Crystal & Symmetry & Theory & Remark & Result \\
\hline
MgCuP & P63mc & GGA-PBEsol & - & hole effective mass m$_{h}$* harmonically averaged over directions 0.201 mₑ; isotropic shear modulus μ (Hill approximation) 44.38 GPa; Hill-averaged Young's modulus 115.5 GPa; stiffness matrix element C11 178.2 GPa; stiffness matrix element C12 102.3 GPa \\
triclinic ordered YAl$_{0.25}$Ga$_{0.75}$O$_{3}$ & P$\bar{1}$ & r²SCAN & doubtful & hole effective mass m$_{h}$* harmonically averaged over directions 3.088 mₑ \\
monoclinic Cs$_{2}$ScBiTe$_{4}$ & P2/m & r²SCAN & doubtful & hole effective mass m$_{h}$* harmonically averaged over directions 0.356 mₑ \\
monoclinic In$_{3}$Al$_{4}$SbAs$_{6}$ & Cm & LDA & doubtful: the gap is so narrow that the bands may be inverted & hole effective mass m$_{h}$* harmonically averaged over directions 0.289 mₑ \\
Cs3InP2 & Ibam & r²SCAN & doubtful & hole effective mass m$_{h}$* harmonically averaged over directions 1.470 mₑ \\
K2PbI4 & C2/m & r²SCAN & doubtful & hole effective mass m$_{h}$* harmonically averaged over directions 1.000 mₑ \\
orthorhombic SnSi$_{5}$ & Imm2 & LDA & doubtful: the gap is so narrow that the bands may be inverted & hole effective mass m$_{h}$* harmonically averaged over directions 0.185 mₑ \\
trigonal BaNiZnBr$_{6}$ & P312 & r²SCAN & doubtful & hole effective mass m$_{h}$* harmonically averaged over directions 2.591 mₑ \\
tetragonal Al$_{3}$As$_{2}$Sb & I$\bar{4}$m2 & GGA-PBEsol & - & hole effective mass m$_{h}$* harmonically averaged over directions 0.206 mₑ; isotropic shear modulus μ (Hill approximation) 35.24 GPa; Hill-averaged Young's modulus 89.54 GPa; stiffness matrix element C11 119.5 GPa; stiffness matrix element C12 27.41 GPa \\
monoclinic CsGeFBr$_{2}$ & P2$_{1}$/m & r²SCAN & - & hole effective mass m$_{h}$* harmonically averaged over directions 1.103 mₑ \\
tetragonal AlGa$_{2}$PAs$_{2}$ & I$\bar{4}$m2 & r²SCAN+D4 & - & hole effective mass m$_{h}$* harmonically averaged over directions 0.210 mₑ \\
LiAgTa2Se6 & R3 & LDA & - & hole effective mass m$_{h}$* harmonically averaged over directions 0.395 mₑ \\
orthorhombic ordered Cd$_{0.5}$Zn$_{0.5}$S$_{0.75}$Se$_{0.25}$ & Amm2 & GGA-PBEsol & - & hole effective mass m$_{h}$* harmonically averaged over directions 0.287 mₑ; isotropic shear modulus μ (Hill approximation) 23.29 GPa; Hill-averaged Young's modulus 62.53 GPa; isotropic Poisson ratio (VRH) 0.342; longitudinal acoustic velocity (polycrystalline average) 4.464 km s⁻¹; v$_{t}$ (polycrystal) 2.186 km s⁻¹ \\
Ag2SbOF5 & Imm2 & r²SCAN & doubtful & hole effective mass m$_{h}$* harmonically averaged over directions 8.910 mₑ \\
tetragonal Na$_{2}$HgSiSe$_{4}$ & I$\bar{4}$2m & GGA-PBEsol & - & hole effective mass m$_{h}$* harmonically averaged over directions 1.055 mₑ; stiffness matrix element C11 40.10 GPa; stiffness matrix element C12 32.59 GPa; stiffness matrix element C13 24.43 GPa; stiffness matrix element C33 53.35 GPa; stiffness matrix element C44 -3.46 GPa \\
MgTl2SiSe4 & I-42m & r²SCAN & - & hole effective mass m$_{h}$* harmonically averaged over directions 0.623 mₑ \\